crystal & case & functional & remark & result \\
\hline
Al(hfac)I adsorbed on Al/Cu-terminated η2-CuAl(001) (axes b < c < a) & hfac: hexafluoroacetylacetonate & rev-vdW-DF2 & - & net Bader charge on the adsorbate -1.30 e; work function change on adsorption (one adsorbate per 1.48 nm²) 0.66 eV; highest harmonic wavenumber of the adsorbate 3100 cm-1 \\
Rh(CH2CHCH2)3 on O/Rh(211) at an O precoverage of 7.9 atoms/nm² & supercell area of 1.78 nm² & rev-vdW-DF2 & - & net Bader charge on the adsorbate 0.34 e; work function change on adsorption -0.64 eV; highest harmonic wavenumber of the adsorbate 3104 cm-1 \\
Ru(EtCp)(dmpd) adsorbed on Ru(10-15) precovered with 1.2 dmpd per nm² & 1.69 nm² cell, dmpd: 2,4-dimethylpentadienyl & rev-vdW-DF2 & - & net Bader charge on the adsorbate -0.54 e; work function change on adsorption -0.52 eV; highest harmonic wavenumber of the adsorbate 3129 cm-1 \\
pyridine adsorbed on AlN(10-10), with one OH on each top Al and one H on each top N & intact molecule, surface coverage 1.08 nm^-2 & r2SCAN+rVV10 & the surface is metastable, as it has a lower form & net Bader charge on the adsorbate 0.05 e; vacuum level shift on adsorption -0.62 eV \\
CH3CH2C/Ti5Si3(0001) with mixed Si/Ti termination & - & rev-vdW-DF2 & the program warned about an electronic state & net Bader charge on the adsorbate -1.27 e; work function change on adsorption (one adsorbate per 1.44 nm²) -0.30 eV; highest harmonic wavenumber of the adsorbate 3028 cm-1 \\
SiCl4 adsorbed on Si-terminated Mo3Si(110) precovered with 17.7 Mo per nm² & 1.35 nm² cell & rev-vdW-DF2 & an adsorbed state may be short-lived; it may split as it lands & net Bader charge on the adsorbate -0.11 e; work function change on adsorption -0.38 eV; highest harmonic wavenumber of the adsorbate 602 cm-1 \\
Cl* on Si-terminated PtSi(011) (b < a < c) pre-covered with 10.1 Pt nm⁻² & supercell area of 1.58 nm² & rev-vdW-DF2 & the surface itself rearranges; an adsorbed state may be short-lived & net Bader charge on the adsorbate -0.38 e; work function change on adsorption 0.06 eV; highest harmonic wavenumber of the adsorbate 211 cm-1 \\
MoO2Cl2 adsorbed on GaN(10-10), with one F on each top Ga and one H on each top N & coverage 1.01 per nm², intact & r2SCAN+rVV10 & at best metastable, as a reacted form is lower in r2SCAN+rVV10 & net Bader charge on the adsorbate 0.03 e; vacuum level shift on adsorption 0.73 eV \\